Calculated properties

Crystal; Symmetry; System; Functional; Remark; Result
As2Te3; P-1; P substituting for As, 1 in 14; MACE-MPA-0+D3(BJ) (machine-learned potential); -; substitution energy 0.5 eV
InGa₅PSb₅; P3m1; Zn(Ga) defect (site 1 of 5), 1 of 20 replaced; r²SCAN+D3(BJ); doubtful: the moment doesn't fit the electron count, so bands are partly filled on this k-mesh; "total magnetic moment per cell 0.736 μB; largest local magnetic moment (spin contribution) 0.056 μB"
Sc₃AlO; Pm3̄m; Ge(Al) defect, 1 of 8 replaced; HSE; -; D(E) averaged from about 0.4 eV below to about 0.4 eV above EF 0.571 states/eV per atom
AgZnGa; I4mm; Al(Zn) defect, 1 of 9 replaced; GGA-PBEsol; doubtful; substitution energy 0.1 eV
W₃Si₅C₈; Cm; -; vdW-DF; -; D(E) averaged from about 0.4 eV below to about 0.4 eV above EF 0.219 states/eV per atom
InAl₅As₆; P4̄m2; -; TASK; -; "computed widest gap in the density of states around EF 2.350 eV; computed HOMO-LUMO gap 2.350 eV"
GeSi₄C₂; Cm; neutral V(Si) defect (site 4 of 8), calculated in a cell of 42 atoms; GGA-PBEsol; -; D(E) averaged from about 0.4 eV below to about 0.4 eV above EF 0.208 states/eV per atom
NaLi₂LaP₂; P3̄m1; (112̄0) face, 4.3 Å thick film; optB88-vdW; -; electron affinity (EA) 2.2 eV
Rb4PtAs2; R-3m; -; MS-B86bl; -; computed band gap Eg 0.0 eV
Y₈Ge₅Te; I4̄; Bi(Ge) defect (site 1 of 2), 1 of 10 replaced; HSE; -; D(E) averaged from about 0.4 eV below to about 0.4 eV above EF 0.654 states/eV per atom
KCuTe; P6̄m2; (112̄0) face, 6.6 Å thick film; HSE; -; computed minimum vertical band gap 2.410 eV
MgLa₉Sn₂; P4/mmm; neutral Laᵢ defect, calculated in a cell of 24 atoms; r²SCAN-L; -; D(E) averaged from about 0.4 eV below to about 0.4 eV above EF 1.173 states/eV per atom
TiVN; P3m1; (11-20) surface, 4.3 Å film; GGA-PBEsol; -; specific surface energy 3.0 J m-2
Pd₅Se; P1̄; -; PET-OMat-S (machine-learned potential); -; "VRH shear modulus G 36.93 GPa; Hill Young's modulus EH 102.1 GPa; νH 0.383; aggregate compressional wave velocity VP 4.245 km/s; transverse elastic wave velocity in the polycrystal 1.850 km/s; Debye temperature from elastic wave velocities 248.6 K"
YPd₃Ga₄; P4/mmm; Ag(Pd) defect (8-fold site), doped with 16.7% silver; mBEEF; -; D(E) averaged from about 0.4 eV below to about 0.4 eV above EF 0.440 states/eV per atom
ZrNi₂Al₅; C2/m; Sc(Zr) defect, 1 of 4 replaced; GGA-PBEsol; -; D(E) averaged from about 0.4 eV below to about 0.4 eV above EF 0.329 states/eV per atom